First-principles data

CoCu4Al5 (space group C2/m) was studied in SG4, where its density of states within about 0.2 eV of the Fermi energy equals 0.334 states/eV per atom.

Within r2SCAN+D3(BJ), the (100) surface of MoCs<sub>2</sub>OBr<sub>5</sub> (space group I4mm) (7.5 Å film) is found to have a calculated band gap of 1.60 eV.

Within optPBE-vdW, the (100) surface of ZnCaBaP<sub>2</sub> (space group Cmc2<sub>1</sub>) (4.2 Å film) is found to have a calculated band gap of 0.69 eV.

A neutral Zr self-interstitial (Zr<sub>i</sub>) in Pt<sub>2</sub>ZrSi<sub>2</sub> (space group P4/nmm) (40-atom cell) was studied in PBEsol, where its density of states within about 0.4 eV of the Fermi energy equals 0.447 states/eV per atom.

Within MS1, YKTe<sub>4</sub> (space group P4/nbm) is found to have a directionally averaged hole effective mass (harmonic mean) of 0.360 m0.

Within N12, an Au-on-Pt substitution (AuPt) in Zn<sub>2</sub>PtBa<sub>2</sub> (space group C2/m) (1 in 6) is found to have a density of states within about 0.4 eV of the Fermi energy of 0.660 states/eV per atom.

The (10-11) surface of AlB2-type CrB<sub>2</sub> (3.9 Å film) was studied in TM, where its density of states within about 0.2 eV of the Fermi energy equals 0.404 states/eV per atom, its spin polarization near the Fermi level equals 2.14 % and its largest atomic spin magnetic moment equals 0.873 μ_B.

Within r2SCAN, a Zn-on-Pd substitution (ZnPd) (next to 8 Zr) in Pd<sub>2</sub>Zr<sub>3</sub>Hf (space group P4mm) (1 in 8) is found to have a density of states within about 0.4 eV of the Fermi energy of 0.676 states/eV per atom.

Within r2SCAN+D4, a Cl-on-S substitution (ClS) (site 3 of 7) in P<sub>2</sub>S<sub>7</sub> (space group P-1) (1 in 28) is found to have a total spin moment per cell of 1 μ_B and a largest atomic spin magnetic moment of 0.354 μ_B.

Within PBEsol, the (101) surface of Ag<sub>4</sub>PdCa<sub>5</sub> (space group P4/mmm) (3.5 Å film) is found to have a work function of 3.15 eV.

Within PET-OMat-S (machine-learned potential), an As-on-Ga substitution (AsGa) in ZnGaInO<sub>4</sub> (space group R3m) (1 in 4) is found to have a substitution energy E<sub>sub</sub> of 3.15 eV.

antiperovskite InLa<sub>3</sub>C was studied in PBEsol, where its volume per atom equals 27.6 Å³/atom.

Within BEEF-vdW, SnPd<sub>5</sub>Se<sub>2</sub> (space group I4/mmm) is found to have a volume per atom of 19.5 Å³/atom.

Within r2SCAN+D3(BJ), neutral Zn on the Ga site (ZnGa) (site 1 of 3) in Ga<sub>4</sub>ZnCu<sub>3</sub>Ca<sub>2</sub> (space group P-4m2) (30-atom cell, from the pure elements) (remark: doubtful: it includes the strain energy of another functional's geometry) is found to have an E<sub>f</sub> of 0.42 eV.

The (311) surface of Li2O (space group Fm-3m) (18.0 Å film) was studied in r2SCAN+D3(BJ)-ATM, where its surface energy equals 1.93 J/m2.

Within r2SCAN+rVV10, a neutral missing Fe atom (VFe) (site 2 of 2) in Zn<sub>6</sub>Fe<sub>6</sub>Hf (space group C2/m) (26-atom cell) is found to have a density of states within about 0.4 eV of the Fermi energy of 0.605 states/eV per atom, a spin polarization near the Fermi level of -31.15 %, a total spin moment per cell of 25.82 μ_B and a largest atomic spin magnetic moment of 2.774 μ_B.

Within HSE06, the (10-11) surface of Al<sub>2</sub>CuAg<sub>2</sub> (space group R-3m) (4.9 Å film) is found to have a calculated band gap of 0.00 eV.

Within PET-OMat-S (machine-learned potential), Sc4BiTe2S (space group Pmmm) (remark: doubtful: the cell and its end members may not have kept one structure) is found to have an E<sub>mix</sub> (ref. Sc<sub>4</sub>BiS<sub>3</sub> and Sc<sub>4</sub>BiTe<sub>3</sub>, both Pmmm) of 24.82 meV atom⁻¹.

The (11-20) surface of CrScAs<sub>2</sub> (space group R-3m) (3.8 Å film) was studied in r2SCAN, where its work function equals 4.44 eV.

Within r2SCAN, the (101) surface of Sc6C2Bi3 (space group I4/mmm) (8.7 Å film) is found to have a density of states within about 0.2 eV of the Fermi energy of 0.596 states/eV per atom.

Neutral Nb on the Ta site (NbTa) (next to 12 Co and 4 Ta) in Co<sub>8</sub>NbTa<sub>3</sub> (space group P-4m2) (24-atom cell) was studied in r2SCAN, where its density of states within about 0.4 eV of the Fermi energy equals 1.003 states/eV per atom, its spin polarization near the Fermi level equals 2.68 %, its total spin moment per cell equals 25.59 μ_B and its largest atomic spin magnetic moment equals 1.536 μ_B.

Within r2SCAN, a neutral missing Zr atom (VZr) (site 3 of 3) in NbZr<sub>3</sub>HfN<sub>5</sub> (space group R3m) (30-atom cell) is found to have a density of states within about 0.4 eV of the Fermi energy of 0.313 states/eV per atom.

The (10-11) surface of PdPt<sub>2</sub>Sr<sub>6</sub> (space group P-31m) (14.1 Å film) was studied in r2SCAN, where its surface energy equals 0.55 J/m2.

Within r2SCAN, a Pb-on-Sn substitution (PbSn) in SnIn<sub>2</sub>Au<sub>4</sub>Sb (space group I4/mmm) (1 in 4) is found to have a substitution energy E<sub>sub</sub> of 0.12 eV.

Within PET-OMAD-S (machine-learned potential), Y4Si3Ge3 (space group Cm) is found to have a transverse sound velocity v<sub>t</sub> of the polycrystalline aggregate of 3.213 km s⁻¹ and a Debye temperature (elastic) of 387.7 K.

Ti5Mo (space group P-1) was studied in mTASK, where its density of states within about 0.2 eV of the Fermi energy equals 0.994 states/eV per atom.

Within PET-OMat-S (machine-learned potential), neutral Al on the Y site (AlY) (13-fold site) in Al<sub>3</sub>Y<sub>9</sub>N<sub>2</sub> (space group P-3m1) (28-atom cell, from the pure elements) is found to have an E<sub>f</sub> of 0.36 eV.

The (110) surface of NaO (space group Cmce) (10.7 Å film) was studied in PBEsol, where its valence band maximum below the vacuum level equals 3.20 eV.

The (100) surface of CoMn<sub>5</sub> (space group Cmmm) (7.0 Å film) was studied in LDA (remark: doubtful), where its density of states within about 0.2 eV of the Fermi energy equals 1.590 states/eV per atom, its spin polarization near the Fermi level equals -4.17 % and its largest atomic spin magnetic moment equals 3.156 μ_B.

Within SCAN0, Ga<sub>4</sub>P<sub>3</sub>Sb (space group P1) is found to have a calculated max. energy gap near E<sub>F</sub> of 1.716 eV and a calculated highest occupied to lowest unoccupied eigenvalue gap of 1.716 eV.

Within PBEsol, FeIrCaGe<sub>2</sub> (space group I-4m2) is found to have a density of states within about 0.2 eV of the Fermi energy of 0.708 states/eV per atom, a spin polarization near the Fermi level of -53.00 %, a G<sub>Hill</sub> of 56.37 GPa, an aggregate Young's modulus Y (VRH) of 145.9 GPa, a C<sub>11</sub> of 195.6 GPa and a C<sub>12</sub> of 70.22 GPa.

A neutral missing Nb atom (VNb) in FeNb<sub>2</sub> (space group I4/mmm) (27-atom cell) was studied in HSE06, where its density of states within about 0.4 eV of the Fermi energy equals 0.622 states/eV per atom, its spin polarization near the Fermi level equals -3.59 %, its total spin moment per cell equals 10.05 μ_B and its largest atomic spin magnetic moment equals 2.698 μ_B.